DFT results

## moganite (silicon(IV) oxide), S incorporated on the O sublattice (S_O), site 8f at 0.11 0.16 0.93
r²SCAN with HSE06 band edges results
remark: further charges may be stable
free-to-bound emission linewidth at 300 K (electron capture in charge state +1): 0.75 eV

## hexagonal lanthanum sesquioxide [P3̄m1, No. 164], Ar hopping between interstitial positions, charge state 0
HSE06 results
Em in the (0 0 1) plane: 0.55 eV

## Zn₂TeSe [R3m, No. 160], Al incorporated on the Zn sublattice (Al_Zn), site 3a at 0 0 0
r²SCAN+rVV10 with HSE06 band edges results
(+/0) defect level above the top of the valence band: 1.53 eV
(+/0) defect level below the bottom of the conduction band: 0.02 eV

## (010) Sc₇Ge₂Te₂ surface [Imm2, No. 44], terminated by Sc over Sc and Sc and, on the other side, terminated by ScTe₂ over Sc
r2SCAN results
mean specific surface energy: 0.82 J m-2
mean tensile surface stress τ (in-plane average): 0.9 N/m

## Ca₂B₆O₁₁ (dicalcium hexaborate) [P2₁/c, No. 14], vanadium incorporated on the Ca sublattice
HSE06 results
(2+/+) defect level above the top of the valence band: 0.12 eV
(2+/+) defect level below the bottom of the conduction band: 7.40 eV
(+/0) defect level above the top of the valence band: 2.41 eV
(+/0) defect level below the bottom of the conduction band: 5.12 eV
(0/2-) defect level above the top of the valence band: 5.91 eV
(0/2-) defect level below the bottom of the conduction band: 1.61 eV

## delafossite CuInO2 [R-3m], N on O's site, in the growth that favours it most
r²SCAN with HSE06 band edges results
remark: further charges may be stable
E_f(q = -1, EF = E_VBM): 4.38 eV

## Pd₁₃Te₃ [Fd3̄m, No. 227], neutral missing Te atom (V_Te), site 16c at 0 0 0, Te-rich
r2SCAN results
remark: ends as Pd on Te's site beside a vacancy of Pd
formation enthalpy: 1.9 eV

## (101) La₄AsSe₃ surface [I4/mmm, No. 139], terminated by half a plane of LaSe over LaSe and LaAs
r²SCAN+rVV10 results
outward relaxation of surface Se atoms relative to the slab center: 0.08 Å
outward relaxation of surface La atoms relative to the slab center: -0.24 Å

## Sr₃GeO [Pnma, No. 62], Tm incorporated on the Sr sublattice (Tm_Sr), site 4c at 0.01 0.25 0.06, in the growth that favours it most
r²SCAN+rVV10 with HSE06 band edges results
formation energy for EF in the middle of the band gap: 0.88 eV

## α-BaZn2As2 [Pnma], (001) surface, ending in As over Zn
r2SCAN results
outward relaxation of surface As atoms relative to the slab center: 0.08 Å

## elemental silicon-I, substitutional S atom adjacent to a substitutional Sb atom (S_Si–Sb_Si)
HSE06 results
remark: shallow levels aren't counted
max. stable charge state: 1 e
lowest stable q: 0 e

## (110) YMgScSe₄ surface [Imma, No. 74], terminated by half a plane of Mg over Se, from the bulk band edges
HSE06 results
ionization energy: 6.0 eV